| Compound | Symmetry | System | Theory | Remark | Result |
|---|---|---|---|---|---|
| ZrCuAg | I4mm | - | HSE06 | doubtful: it includes the strain energy of another functional's geometry | formation energy -0.04 eV/atom |
| tetragonal InPtRhSc | I-4m2 | - | r2SCAN | - | phonon-limited resistivity at 300 K 8.6 μΩ cm |
| rhombohedral CuPtSrZn | R3m | - | PET-OMat-S (machine-learned potential) | - | lowest optical phonon at the zone centre (negative if imaginary) 66.39 cm⁻¹ |
| ScPdCuSn | F-43m | - | r2SCAN | - | density of states within about 0.2 eV of the Fermi level 0.340 states/eV per atom; mean Fermi velocity 5.668 10⁵ m/s; Drude plasma energy (mean over directions) 4.280 eV; resistivity times mean free path, ρλ (mean over directions) 16.14 10⁻¹⁶ Ω m² |
| Mg2ZnGa5 | Cmmm | - | HISS+SOC | - | density of states within about 0.2 eV of the Fermi level 0.313 states/eV per atom |
| trigonal AlAs3GaIn | P3m1 | uniaxial strain ε = +3% along [0001] | PBEsol+D3(BJ) | - | energy relative to the unstrained cell 7.750 meV/atom; uniaxial stress, positive in tension 3.525 GPa |
| Sn2SSe3 | C2 | - | r2SCAN | - | mean distance from the Sn site to its 4 nearest neighbours 2.514 Å |
| orthorhombic IrMoPtTa | Pmmm | - | MS-PBEl | - | computed band gap 0.00 eV |
| tetragonal IrTiW2 | P42/mmc | - | LDA | - | density of states within about 0.2 eV of the Fermi level 0.912 states/eV per atom |
| orthorhombic Cu2HfRb2S4 | C222 | uniaxial strain ε = +1.5% along [001] | HSE06 | doubtful: the k-points may have missed a band edge, or a crossing of bands | computed band gap 3.27 eV |
| trigonal GeSi5Sn2 | P3m1 | under biaxial strain of -0.8% in the (0001) plane | PET-OMat-S (machine-learned potential) | - | volume 24.1 Å³/atom |
| Ga2Se2Te | R-3m | +1% biaxial strain in the (0001) plane | SCAN | - | density of states within about 0.2 eV of the Fermi level 0.279 states/eV per atom |
| monoclinic BaMg2P4Sr3 | Cm | - | r2SCAN | - | mean distance from P to its 2 nearest neighbours 2.674 Å |
| orthorhombic MoTa3 | Immm | with the lattice vectors of Zr3Mo | HSE03 | - | lowest optical phonon at the zone centre (negative if imaginary) 81.86 cm⁻¹ |
| orthorhombic AlCoIrNi | Pmmm | - | PBEsol | - | lowest optical phonon at the zone centre (negative if imaginary) 143.9 cm⁻¹ |
| trigonal As2F2O6Zr | P-3m1 | - | SevenNet-0+D3(BJ) (machine-learned potential) | - | formation energy -2.00 eV/atom |